First-principles data

| compound | space group | case | method | remark | result |
|---|---|---|---|---|---|
| YUO4 | #141 | protactinium-on-uranium substitution (PaU), 1 out of 4 | LDA+U | - | total magnetic moment per cell 3 Bohr magnetons; largest on-site spin moment 0.887 Bohr magnetons |
| A-lanthanum sesquioxide | - | lead-on-lanthanum substitution (PbLa), 1 out of 18 | BLYP | - | total magnetic moment per cell 1 Bohr magnetons; largest on-site spin moment 0.151 Bohr magnetons |
| ZrRhSb | F-43m | Pb substituting for Sb, 25% Pb | HSE06 hybrid DFT | doubtful | total magnetic moment per cell 0.250 Bohr magnetons; largest on-site spin moment 0.027 Bohr magnetons |
| wurtzite ZnO | P63mc | Na substituting for Zn, 1 in 18 | DFT (PBEsol) | doubtful | total magnetic moment per cell 0.077 Bohr magnetons; largest on-site spin moment 0.005 Bohr magnetons |
| reidite (zirconium(IV) silicate) | #88 | boron-on-silicon substitution (BSi), 1 out of 10 | optB88-vdW | - | total magnetic moment per cell 1 Bohr magnetons; largest on-site spin moment 0.185 Bohr magnetons |
| rhombohedral lanthanum aluminium oxide | #167 | lead-on-lanthanum substitution (PbLa), 1 out of 8 | r2SCAN meta-GGA | - | total magnetic moment per cell 0.999 Bohr magnetons; largest on-site spin moment 0.198 Bohr magnetons |
| Ga7AlP4As4 | #160 | neutral arsenic vacancy (VAs) (site 3 of 4), 48 atoms per supercell | r2SCAN meta-GGA | doubtful | total magnetic moment per cell 1 Bohr magnetons |
| CoS2O6F2 | P-3 | neutral S interstitial, 33-atom cell | LDA+U | - | total magnetic moment per cell 9 Bohr magnetons; largest on-site spin moment 2.719 Bohr magnetons |
| lead scandium tantalum oxide | #25 | chlorine-on-oxygen substitution (ClO) (site 3 of 5), 8.33% Cl doping | DFT (PBEsol) | doubtful | total magnetic moment per cell 0.099 Bohr magnetons; largest on-site spin moment 0.016 Bohr magnetons |
| InGa3Te3S | #156 | neutral gallium vacancy (VGa) (site 2 of 3), 32 atoms per supercell | rVV10 | doubtful | total magnetic moment per cell 0.284 Bohr magnetons; largest on-site spin moment 0.033 Bohr magnetons |
| MgZn7S5Se3 | #156 | phosphorus-on-sulfur substitution (PS) (site 5 of 5), 1 out of 15 | r2SCAN meta-GGA | doubtful | total magnetic moment per cell 0.428 Bohr magnetons; largest on-site spin moment 0.085 Bohr magnetons |
| K2FeO6I | #225 | neutral helium interstitial defect (He_i), 40 atoms per supercell | AM05+U | not the ground state | total magnetic moment per cell 20 Bohr magnetons; largest on-site spin moment 4.221 Bohr magnetons |
| ramsdellite titanium(IV) oxide | - | phosphorus-on-oxygen substitution (PO) (site 1 of 2), 1 out of 16 | r2SCAN+D3(BJ)-ATM | - | total magnetic moment per cell 1 Bohr magnetons; largest on-site spin moment 0.478 Bohr magnetons |
| barium carbonate | #40 | sodium-on-barium substitution (NaBa), 1 out of 6 | r2SCAN meta-GGA | - | total magnetic moment per cell 1 Bohr magnetons; largest on-site spin moment 0.079 Bohr magnetons |
| Cd3SeTe2 | #9 | antimony-on-selenium substitution (SbSe), 1 out of 6 | DFT-LDA | doubtful | total magnetic moment per cell 0.265 Bohr magnetons; largest on-site spin moment 0.097 Bohr magnetons |
| CaMg2MnSe4 | Fmmm | neutral Mg vacancy, 32-atom cell | DFT (PBEsol) | - | total magnetic moment per cell 1.997 Bohr magnetons; largest on-site spin moment 4.142 Bohr magnetons |
| NaICl2 | R-3m | neutral I-on-Na antisite, 28-atom cell | DD-r2SCANH | - | total magnetic moment per cell 2 Bohr magnetons; largest on-site spin moment 1.090 Bohr magnetons |
| In4Ga2TeSe5 | #156 | silicon-on-gallium substitution (SiGa) (next to 1 In and 3 Se), 1 out of 6 | revPBE0 | doubtful | total magnetic moment per cell 0.500 Bohr magnetons; largest on-site spin moment 0.059 Bohr magnetons |
| Cu2Al2SSe3 | C2 | Co substituting for Cu, 25% Co | MS-PBEl | - | total magnetic moment per cell 2 Bohr magnetons; largest on-site spin moment 1.826 Bohr magnetons |
| antiperovskite Ba3SnO | - | hydrogen-on-oxygen substitution (HO), 1 out of 8 | B3LYP | - | total magnetic moment per cell 3 Bohr magnetons; largest on-site spin moment 0.161 Bohr magnetons |
| RbKCaH4 | #107 | neutral hydrogen vacancy (VH) (site 3 of 3), 35 atoms per supercell | r2SCAN meta-GGA | - | total magnetic moment per cell 1 Bohr magnetons; largest on-site spin moment 0.052 Bohr magnetons |
| Mn3Rh2Se8 | C2/m | Co substituting for Rh, 1 in 4 | HSE06 hybrid DFT | not the ground state | total magnetic moment per cell 22 Bohr magnetons; largest on-site spin moment 4.562 Bohr magnetons |
| Ca4Mg3H14 | #189 | neutral hydrogen vacancy (VH) (12-fold site), 63 atoms per supercell | r2SCAN meta-GGA | - | total magnetic moment per cell 0.999 Bohr magnetons; largest on-site spin moment 0.059 Bohr magnetons |
| anti-B-sesquioxide-type trimagnesium dinitride | - | neutral nitrogen vacancy (VN) (site 2 of 3), 45 atoms per supercell | DFT (PBEsol) | doubtful | total magnetic moment per cell 0.260 Bohr magnetons; largest on-site spin moment 0.015 Bohr magnetons |
| ordered Sn0.1875Ge0.6875Si0.125 | #156 | neutral tin vacancy (VSn) (site 2 of 3), 48 atoms per supercell | DFT (PBEsol) | doubtful | total magnetic moment per cell 0.215 Bohr magnetons; largest on-site spin moment 0.025 Bohr magnetons |
| CaYAuSeTe2 | #63 | cobalt-on-gold substitution (CoAu), 1 out of 6 | r2SCAN meta-GGA | - | total magnetic moment per cell 2 Bohr magnetons; largest on-site spin moment 1.876 Bohr magnetons |
| In2Ga5As6Sb | #160 | neutral gallium-on-arsenic antisite (GaAs) (site 4 of 6), 42 atoms per supercell | r2SCAN+D4 | doubtful: the moment doesn't fit the electron count, so bands are partly filled on this k-mesh | total magnetic moment per cell 0.649 Bohr magnetons; largest on-site spin moment 0.083 Bohr magnetons |
| HfPtS2Se2 | P3m1 | As substituting for Se (next to 3 Pt), 1 in 8 | DFT-LDA | doubtful | total magnetic moment per cell 0.217 Bohr magnetons; largest on-site spin moment 0.059 Bohr magnetons |
| α-TeVO4 | #14 | indium-on-vanadium substitution (In_V), 1 out of 8 | r2SCAN meta-GGA | - | total magnetic moment per cell 6 Bohr magnetons; largest on-site spin moment 0.820 Bohr magnetons |
| TiMnO4 | Cccm | neutral Ti vacancy, 36-atom cell | r2SCAN+rVV10 | - | total magnetic moment per cell 14 Bohr magnetons; largest on-site spin moment 2.594 Bohr magnetons |
| strontium thioaluminate | #66 | neutral aluminum vacancy (VAl), 28 atoms per supercell | HSE06 hybrid DFT | doubtful | total magnetic moment per cell 0.500 Bohr magnetons; largest on-site spin moment 0.098 Bohr magnetons |
| ScAgSn2Se4 | #10 | cobalt-on-silver substitution (CoAg), 1 out of 4 | r2SCAN meta-GGA | - | total magnetic moment per cell 2 Bohr magnetons; largest on-site spin moment 1.913 Bohr magnetons |